At the DFT (PBE) level, Cu2CoTi (Pmmm, orthorhombic) shows an a of 2.593 Å, a b-axis length of 3.942 Å, a c-axis length of 4.896 Å, a density of 7.763 g/cm^3 and a mean nearest-neighbor separation of 2.402 Å.